{"compound": "CoPdNi₃", "space_group": "Cm, #8", "system": "(010) face, 6.4 Å slab", "method": "hybrid DFT (HSE06)", "remark": "doubtful: it includes the strain energy of another functional's geometry", "surface energy σ [J/m^2]": 1.64}
{"compound": "TaNbW₂", "space_group": "Fm-3m, #225", "system": "(110) face, 6.8 Å slab", "method": "HISS", "work function Φ [eV]": 4.99}
{"compound": "MgCu8In3", "space_group": "P3m1", "system": "Pb substituting for In (next to 12 Cu, 3 In and 1 Mg), 1 in 9", "method": "DFT (r2SCAN)", "electronic DOS in a window of about ±0.4 eV centered on the Fermi energy [states/eV per atom]": 0.235}
{"compound": "Sr₂Pt₄CuAl₃", "space_group": "P-4m2, #115", "system": "Ni atom occupying a Cu lattice site (Ni_Cu), substitution level 1/4", "method": "OFR2", "remark": "doubtful: it includes the strain energy of another functional's geometry", "substitution energy E_sub [eV]": 0.29}
{"compound": "NbVC", "space_group": "C2/m, #12", "method": "HSEsol", "electronic DOS in a window of about ±0.4 eV centered on the Fermi energy [states/eV per atom]": 0.328}
{"compound": "ScTi3", "space_group": "Cmcm", "system": "(001) surface, 4.7 Å film", "method": "DFT (LDA)", "electronic DOS in a window of about ±0.2 eV centered on the Fermi energy [states/eV per atom]": 1.545}
{"compound": "CoNiCu", "space_group": "P4/nmm", "method": "PET-OMat-S (machine-learned potential)", "lowest q = 0 optical phonon frequency ν_opt (minus sign if imaginary) [cm-1]": 104.1}
{"compound": "Hf₄AlC₃", "space_group": "P6₃/mmc, #194", "system": "neutral native Hf interstitial (Hfᵢ), calculated in a cell of 48 atoms", "method": "DFT-PBEsol", "electronic DOS in a window of about ±0.4 eV centered on the Fermi energy [states/eV per atom]": 0.233}
{"compound": "Ba₂MgAl₃Ge₄", "space_group": "P-4m2, #115", "system": "neutral Ge vacancy defect (Vac_Ge) (site 3 of 3), 30-atom supercell, referenced to the pure elements", "method": "SCAN", "remark": "doubtful: it includes the strain energy of another functional's geometry", "E_form [eV]": 2.22}
{"compound": "SrAuSn2", "space_group": "Cmcm", "system": "(001) surface, 4.6 Å film", "method": "DFT (r2SCAN)", "remark": "doubtful", "electronic DOS in a window of about ±0.2 eV centered on the Fermi energy [states/eV per atom]": 0.866}
{"compound": "AgAsO₃", "space_group": "R-3, #148", "system": "(11-20) face, 9.8 Å slab", "method": "HISS", "theoretical smallest valence-to-conduction band gap at the same k-point [eV]": 3.464}
{"compound": "Nb₃Cr₅N₄", "space_group": "P4mm, #99", "system": "vanadium atom occupying a Cr lattice site (site 2 of 5), substitution level 1/20", "method": "DFT-PBEsol", "remark": "doubtful", "substitution energy E_sub [eV]": -0.43}
{"compound": "Nb₂CuC MAX phase", "method": "N12", "remark": "doubtful: it includes the strain energy of another functional's geometry", "E_f [eV atom⁻¹]": -0.26}
{"compound": "NbCu2", "space_group": "P6/mmm", "system": "Mo substituting for Nb, 1 in 12", "method": "DFT (r2SCAN)", "remark": "doubtful", "substitution energy E_sub [eV]": 0.96}
{"compound": "Sc₄Sb₃Se", "space_group": "Cmmm, #65", "system": "neutral native Sc interstitial (Scᵢ), calculated in a cell of 32 atoms", "method": "DFT (r2SCAN)", "electronic DOS in a window of about ±0.4 eV centered on the Fermi energy [states/eV per atom]": 0.403}
{"compound": "Hf₂Ni₄ZnIn", "system": "(10-10)-oriented film, ~7 Å thick", "method": "DFT (r2SCAN)", "electronic DOS in a window of about ±0.2 eV centered on the Fermi energy [states/eV per atom]": 0.529}
{"compound": "Sc2Pd5Au5", "space_group": "C2/m", "method": "DFT (r2SCAN)", "a [Å]": 12.25, "b [Å]": 3.964, "lattice parameter c [Å]": 9.120}
{"compound": "Mg₆MnGa₂", "system": "(10-10)-oriented film, ca. 14 Å thick, in the ordered crystal's own setting, outermost Ga sites occupied by In", "method": "hybrid DFT (HSE06)", "electronic DOS in a window of about ±0.2 eV centered on the Fermi energy [states/eV per atom]": 0.381, "spin polarisation of the electronic states near the Fermi level [%]": -2.61, "maximum atom-resolved spin moment [Bohr magnetons]": 4.332}
{"compound": "TiNi₃Si₄", "space_group": "Pm, #6", "system": "neutral native Ti interstitial (Tiᵢ), 32-atom supercell, referenced to the pure elements", "method": "DFT-PBEsol", "remark": "doubtful: a label or description may not fit the structure that was computed", "E_form [eV]": -0.67}
{"compound": "MoReS₃Te", "space_group": "Pm, #6", "system": "Bi atom occupying a Mo lattice site (Bi_Mo) (3-fold site), substitution level 1/4", "method": "DFT (r2SCAN)", "electronic DOS in a window of about ±0.4 eV centered on the Fermi energy [states/eV per atom]": 0.374}
{"compound": "Ba₄Sr₂Ca₃", "space_group": "C2/m, #12", "method": "r2SCAN+rVV10", "E_f [eV atom⁻¹]": 0.03}
{"compound": "IrSnSe4", "space_group": "C2/m", "method": "r2SCAN+D3(BJ)", "E_f [eV atom⁻¹]": -0.39}
{"compound": "Co7Cu2Ag", "space_group": "Amm2", "method": "DFT (r2SCAN)", "mass density [g/cc]": 9.237, "mean distance to the closest neighbouring atom [Å]": 2.454, "a [Å]": 4.083, "b [Å]": 2.556, "lattice parameter c [Å]": 22.31, "average distance from Ag to its 10 nearest neighbors [Å]": 2.620}
{"compound": "Ir₂Co₂PbGeO₁₂", "space_group": "P31m, #157", "method": "MS1", "net magnetic moment μ [μB per atom]": 0.00}
{"compound": "CdZn₂Te₃", "space_group": "Cmc2₁, #36", "system": "(100) face, 19.7 Å slab", "method": "hybrid DFT (HSE06)", "surface energy σ [J/m^2]": 0.22}
{"compound": "TiPdNi4", "space_group": "F-43m", "system": "neutral Pd-on-Ti antisite, 24-atom cell, from the pure elements", "method": "DFT (LDA)", "remark": "doubtful: it includes the strain energy of another functional's geometry", "E_form [eV]": 2.45}
{"compound": "NbMoAs4", "space_group": "P2/m", "method": "DFT (LDA)", "electronic DOS in a window of about ±0.4 eV centered on the Fermi energy [states/eV per atom]": 0.376}
{"compound": "La₂YPt₂", "space_group": "P4/mbm, #127", "method": "DFT (r2SCAN)", "electronic DOS in a window of about ±0.4 eV centered on the Fermi energy [states/eV per atom]": 0.911}
{"compound": "CsOsNO₃", "space_group": "Pnma, #62", "system": "(010) face, 7.3 Å slab", "method": "DFT (r2SCAN)", "surface energy σ [J/m^2]": 0.13}
{"compound": "PtPdIn", "space_group": "C2/m, #12", "system": "(010) face, 8.2 Å slab", "method": "DFT (r2SCAN)", "mean distance to the closest neighbouring atom [Å]": 2.737, "z_max − z_min of the slab's atomic positions [Å]": 6.398, "minimum distance between any two atoms [Å]": 2.691}
{"compound": "AlGeTe₃", "system": "Ga atom occupying a Ge lattice site (Ga_Ge) in a sheet, substitution level 1/4", "method": "DFT (r2SCAN)", "work function Φ [eV]": 5.29}
{"compound": "K2NiF4-type Ba₂ZrO₄", "system": "Cs atom occupying a Ba lattice site (Cs_Ba), substitution level 1/10", "method": "BLYP", "remark": "doubtful: it includes the strain energy of another functional's geometry", "substitution energy E_sub [eV]": 4.34}